Calculations on AgIn5Te4Se4 (P-42m) with r2SCAN+rVV10 yield an electron mass (in the ab plane) of 0.12 m_e and an electron mass (along c) of 0.14 m_e.

Calculations on monoclinic Rb3SeS4 (C2/m) with r2SCAN+rVV10 yield a formation energy of -0.82 eV per atom.

Calculations on monoclinic Pt2Ag5 (C2/m) with DFT (r2SCAN) yield an electrons per atom (filled shells, Pt 5d) of 9.3, a band centre from the Fermi level (filled shells, Pt 5d) of -2.37 eV, an electrons per atom (filled shells, Ag 4d) of 9.9 and a band centre from the Fermi level (filled shells, Ag 4d) of -4.57 eV.

Calculations on trigonal SrHgTc2O8 (P-3m1) with r2SCAN+rVV10 yield a mean Bader basin volume (Sr) of 17.3 Å³, a mean Bader basin volume (Hg) of 37.5 Å³, a mean Bader basin volume (Tc) of 11.6 Å³ and a mean Bader basin volume (O) of 19.8 Å³.

Calculations on rhombohedral ScTa2Mn9 (R-3m) with DFT (r2SCAN) yield a states at Fermi level with spin-orbit coupling of 0.64 per eV per atom and a cohesive energy with spin-orbit coupling of 4.02 eV/atom.

With DFT (r2SCAN), we obtain for triclinic CsAg3F6 (P1) an electrons per atom (filled shells, Cs 5p) of 6.0, a band centre from the valence band top (filled shells, Cs 5p) of -6.01 eV, an electrons per atom (filled shells, Ag 4d) of 9.5, a band centre from the valence band top (filled shells, Ag 4d) of -2.09 eV, an electrons per atom (filled shells, F 2p) of 5.7 and a band centre from the valence band top (filled shells, F 2p) of -3.42 eV.

With DFT (r2SCAN), we obtain for VCrAl (I4mm) a nearest neighbours (V–Cr) of 2.52 Å and a nearest neighbours (Cr–Al) of 2.68 Å.

Calculations on orthorhombic Mo2NiIr (Pmm2) with DFT (r2SCAN) yield a hydrostatic bulk modulus of 291 GPa.

Calculations on monoclinic La4Ni2InGe4 (C2/m) with DFT (r2SCAN) yield an absorption of a small sphere in water (400 to 700 nm) of 14 μm²/μm³ and an absorption of a small sphere in water (700 to 1350 nm) of 4.6 μm²/μm³.

With DFT (r2SCAN), we obtain for La2Ag3GaAl4 (P-4m2) a states at the Fermi level of 0.40 per eV per atom.

With DFT (r2SCAN), we obtain for 99Ru Mössbauer spectroscopy of orthorhombic MnRu5Ir6 (Cmmm) a mean isomer shift against Ru metal of -0.11 mm/s.

Calculations on orthorhombic V12MoAu3 (Pmmm) with DFT (r2SCAN) yield a nearest neighbours (V–V) of 2.37 Å, a nearest neighbours (V–Mo) of 2.65 Å and a nearest neighbours (V–Au) of 2.71 Å.

Calculations on orthorhombic PtZnGa2 (Cmcm) with DFT (r2SCAN) yield a reflectance (450 nm) of 56 %, a reflectance (550 nm) of 56 %, a reflectance (633 nm) of 56 % and a reflectance (650 nm) of 57 %.

With DFT (r2SCAN), we obtain for orthorhombic HoAlO3 a bulk modulus of 216 GPa.

Calculations on orthorhombic Ba2CaBiO5 (Cmc2_1) with DFT (r2SCAN) yield a plasma frequency of 1.62 eV, a rms Fermi velocity of 4.19 ×10⁵ m/s, a resistivity times mean free path of 78.4 ×10⁻¹⁶ Ω m², a lowest plasma frequency of 0.37 eV, a highest plasma frequency of 2.75 eV and a resistivity times mean free path along best axis of 27.2 ×10⁻¹⁶ Ω m².

With DFT (r2SCAN), we obtain for cubic MgInF6 (Fm-3m) a net magnetic moment of 0.12 μB per atom.

Calculations on orthorhombic LiAlS2 (Pna2_1) with DFT (r2SCAN) yield a distance to the next valence band of 0.00 eV.

Calculations on tetragonal ScPt2Zn (I4/mmm) with DFT (r2SCAN) yield an interband ε2 (0.5 eV) of 4.5, an interband ε2 (0.75 eV) of 10, an interband ε2 (1 eV) of 31, an interband ε2 (1.25 eV) of 30, an interband ε2 (1.5 eV) of 28 and an interband ε2 (2 eV) of 20.

With DFT (r2SCAN), we obtain for tetragonal Ba2AgOsO6 (I4/m) an electrons per atom (filled shells, O 2p) of 5.0 and a band centre from the valence band top (filled shells, O 2p) of -3.58 eV.

With DFT (r2SCAN), we obtain for orthorhombic Er2Al3Ge4 (Cmce) a colour CIELAB (L*) of 83, a colour CIELAB (a*) of 0.00, a colour CIELAB (b*) of 1 and a colour CIELAB (C*) of 1.

With r2SCAN shifted to the HSE06 gap, we obtain for orthorhombic Gd3BiO7 (Cmcm) a refractive index at 589 nm (along a) of 2.20, a refractive index at 589 nm (along b) of 2.18 and a refractive index at 589 nm (along c) of 2.14.

With DFT (r2SCAN), we obtain for tetragonal WPt14Cu (P4/mmm) a permittivity at 633 nm (ε1) of -24 and a permittivity at 633 nm (ε2) of 29.

Calculations on rhombohedral Co2Te3 (R-3c) with DFT (r2SCAN) yield a formation energy of -0.08 eV per atom.

Calculations on hexagonal LaNi4Al6 (P-6m2) with DFT (r2SCAN) yield a unscreened plasma energy of free electrons of 4.36 eV, a least unscreened plasma energy over polarisations of 3.46 eV, a lowest plasmon of 15.44 eV, a plasmonic quality −ε1/ε2 at 633 nm of 0.21, a sunlight absorbed by an opaque piece of 39 % and a daylight through a 10 nm film of 27 %.